Calculated properties

Tl2Ac2US6 (C2/m, No. 12) / r2SCAN+rVV10 / sizes of spin moments (with spin-orbit coupling, U) 1.78 μB
AgCoPuCl6 (P-31c) / r2SCAN+U / sizes of spin moments (with spin-orbit coupling, Co) 2.67 μB / sizes of spin moments (with spin-orbit coupling, Pu) 4.56 μB
SrCoHf2N4 (Cmcm, No. 63) / DFT-r2SCAN / sizes of spin moments (with spin-orbit coupling, Co) 1.85 μB
K2NaVI6 (R-3, No. 148) / r2SCAN+U+rVV10 / sizes of spin moments (with spin-orbit coupling, V) 2.02 μB / net spin moment (with spin-orbit coupling) 2.01 μB per formula unit
Ba8Y4CuW3O24 (I4/mmm) / r2SCAN+U / sizes of spin moments (with spin-orbit coupling, Cu) 0.71 μB
AlMo4Te4Se4 (F-43m, No. 216) / DFT-r2SCAN / sizes of spin moments (with spin-orbit coupling, Mo) 0.19 μB / net spin moment (with spin-orbit coupling) 0.99 μB per formula unit
BaFeIrAs2 (I-4m2, No. 119) / DFT-r2SCAN / sizes of spin moments (with spin-orbit coupling, Fe) 2.86 μB
TiAu3Zn5 (P6_3/mcm, No. 193) / DFT-r2SCAN / sizes of spin moments (with spin-orbit coupling, Ti) 0.60 μB
GdNpO4 (P4/mmm, No. 123) / r2SCAN+U / sizes of spin moments (with spin-orbit coupling, Gd) 6.84 μB / sizes of spin moments (with spin-orbit coupling, Np) 1.81 μB / net spin moment (with spin-orbit coupling) 8.85 μB per formula unit
Cs2PbMnF6 (Fm-3m, No. 225) / r2SCAN+U / sizes of spin moments (with spin-orbit coupling, Mn) 4.26 μB
MnNiSb4 (P2/m, No. 10) / DFT-r2SCAN / sizes of spin moments (with spin-orbit coupling, Mn) 3.46 μB
Rb3Np2S7 (Cmmm, No. 65) / r2SCAN+rVV10 / sizes of spin moments (with spin-orbit coupling, Np) 1.81 μB
CsNpRuS3 (P2_1/m, No. 11) / r2SCAN+rVV10 / sizes of spin moments (with spin-orbit coupling, Np) 3.13 μB / sizes of spin moments (with spin-orbit coupling, Ru) 0.16 μB
AgPb2PuO6 (R3) / r2SCAN+U / sizes of spin moments (with spin-orbit coupling, Pu) 1.24 μB
Tl9CeTe6 (I4/m) / r2SCAN+rVV10 / sizes of spin moments (with spin-orbit coupling, Ce) 1.04 μB / net spin moment (with spin-orbit coupling) 0.99 μB per formula unit
Li4TiOsO6 (C2) / DFT-r2SCAN / sizes of spin moments (with spin-orbit coupling, Os) 0.92 μB
TlHg2UI6 (R-3, No. 148) / r2SCAN+U / sizes of spin moments (with spin-orbit coupling, U) 1.43 μB
Sc2FeSn6 (Cmmm, No. 65) / DFT-r2SCAN / sizes of spin moments (with spin-orbit coupling, Fe) 2.48 μB
Co4Ir5 (Immm, No. 71) / DFT-r2SCAN / sizes of spin moments (with spin-orbit coupling, Co) 1.91 μB
Tl3MnCl5 (I4/mcm, No. 140) / r2SCAN+U+rVV10 / sizes of spin moments (with spin-orbit coupling, Mn) 4.31 μB
Bi3NiMn2O9 (C2/c, No. 15) / r2SCAN+U / sizes of spin moments (with spin-orbit coupling, Ni) 1.63 μB / sizes of spin moments (with spin-orbit coupling, Mn) 3.14 μB / net spin moment (with spin-orbit coupling) 8.99 μB per formula unit
Ti3CrIr12 (P4/mmm, No. 123) / DFT-r2SCAN / sizes of spin moments (with spin-orbit coupling, Cr) 2.03 μB
RaRuTeO6 (P312, No. 149) / DFT-r2SCAN / sizes of spin moments (with spin-orbit coupling, Ru) 1.15 μB
Tl2TcCl6 (P-3m1, No. 164) / r2SCAN+rVV10 / sizes of spin moments (with spin-orbit coupling, Tc) 2.01 μB
NiCo2PdTe6 (R3, No. 146) / DFT-r2SCAN / sizes of spin moments (with spin-orbit coupling, Ni) 0.24 μB / sizes of spin moments (with spin-orbit coupling, Co) 0.99 μB / net spin moment (with spin-orbit coupling) 1.81 μB per formula unit
InPuCl4 (C2/c) / r2SCAN+rVV10 / sizes of spin moments (with spin-orbit coupling, Pu) 4.52 μB / net spin moment (with spin-orbit coupling) 4.85 μB per formula unit
RbBiMnTe3 (P2_1/m, No. 11) / r2SCAN+rVV10 / sizes of spin moments (with spin-orbit coupling, Mn) 4.28 μB
Ac2TcO6 (P2_1/c, No. 14) / DFT-r2SCAN / sizes of spin moments (with spin-orbit coupling, Tc) 0.51 μB / net spin moment (with spin-orbit coupling) 1.00 μB per formula unit
Na2BaNpBr8 (P2/m, No. 10) / r2SCAN+rVV10 / sizes of spin moments (with spin-orbit coupling, Np) 2.82 μB
Cs3Pa3US8 (R-3m, No. 166) / r2SCAN+rVV10 / sizes of spin moments (with spin-orbit coupling, Pa) 1.01 μB / sizes of spin moments (with spin-orbit coupling, U) 2.33 μB
AcBeNpN3 (P2_1/m, No. 11) / DFT-r2SCAN / sizes of spin moments (with spin-orbit coupling, Np) 2.37 μB
Rb2WBr2F4 (I4/mmm) / r2SCAN+U+rVV10 / sizes of spin moments (with spin-orbit coupling, W) 0.86 μB